DFT results

According to LDA (VWN)+SOC, BaMg4Pb2Si in P4/mmm has an average DOS within approximately ±0.2 eV of the Fermi level of 0.348 states/eV per atom.
At the r²SCAN level, L1₂-ordered Pt3Ag shows an average DOS within approximately ±0.2 eV of the Fermi level of 0.855 states/eV per atom.
According to r²SCAN, YAuNiGe2 in I-4m2 has an average DOS within approximately ±0.2 eV of the Fermi level of 0.394 states/eV per atom, a ħω_p (directional average) of 4.994 eV, a Drude ħω_p (ab-plane component) of 4.399 eV, an unscreened plasma frequency along c of 6.008 eV, a (ρλ)_avg over directions of 13.36 10⁻¹⁶ Ω m² and an in-plane ρλ product of 16.75 10⁻¹⁶ Ω m².
According to HSE, Ba2CuSe3 in Immm has an average DOS within approximately ±0.2 eV of the Fermi level of 0.101 states/eV per atom, a Voigt–Reuss–Hill shear modulus of 21.85 GPa, an E_VRH of 55.66 GPa, an isotropic Poisson ratio (VRH) of 0.274, an isotropic aggregate V_P of 3.653 km s⁻¹ and a polycrystalline transverse sound velocity of 2.039 km s⁻¹.
At the r2SCAN-L level, HfNb3C4 in Cmmm shows an average DOS within approximately ±0.2 eV of the Fermi level of 0.362 states/eV per atom.
At the optB86b-vdW level, AuAsTe4 in C2/m (uniaxial strain ε = -0.75% along [100]) shows an average DOS within approximately ±0.2 eV of the Fermi level of 0.475 states/eV per atom.
According to LDA, PbSi6C in P-42m has an average DOS within approximately ±0.2 eV of the Fermi level of 0.157 states/eV per atom.
According to GGA-PBEsol, La3LuS4 in Cmmm has an average DOS within approximately ±0.2 eV of the Fermi level of 0.493 states/eV per atom, a Voigt–Reuss–Hill shear modulus of 43.60 GPa, an E_VRH of 113.2 GPa, an isotropic Poisson ratio (VRH) of 0.298, an isotropic aggregate V_P of 4.832 km s⁻¹ and a polycrystalline transverse sound velocity of 2.591 km s⁻¹.
According to LDA, VW in P4/nmm has an average DOS within approximately ±0.2 eV of the Fermi level of 0.750 states/eV per atom and a ⟨v_F⟩ of 5.722 10⁵ m/s.
According to optB88-vdW, HfZr2Cu in P4/mmm has an average DOS within approximately ±0.2 eV of the Fermi level of 0.807 states/eV per atom and a ⟨v_F⟩ of 2.928 10⁵ m/s.
According to GGA-PBEsol, B20 PdAl (under +2.25% shear between [110] and [001]) has an average DOS within approximately ±0.2 eV of the Fermi level of 0.264 states/eV per atom, an elastic strain energy of 1.615 meV atom⁻¹ and a τ of 1.624 GPa.
At the WC level, Lu4SnC2Bi in P-6m2 shows an average DOS within approximately ±0.2 eV of the Fermi level of 0.350 states/eV per atom.
At the HSE level, Ti4WC4 in I4/m shows an average DOS within approximately ±0.2 eV of the Fermi level of 0.323 states/eV per atom.
At the HSE level, PbSTe in P63mc (remark: doubtful) shows an average DOS within approximately ±0.2 eV of the Fermi level of 0.798 states/eV per atom.
According to optB86b-vdW, WV2C2 in R-3m (lattice fixed to that of TiV2C2) has an average DOS within approximately ±0.2 eV of the Fermi level of 0.706 states/eV per atom.
According to MS2, CaRhAs in P-6m2 has an average DOS within approximately ±0.2 eV of the Fermi level of 0.736 states/eV per atom and a ⟨v_F⟩ of 4.665 10⁵ m/s.